DFT results

LiLaS2 in P3m1 | r2SCAN+rVV10 | E_f -2.07 eV/atom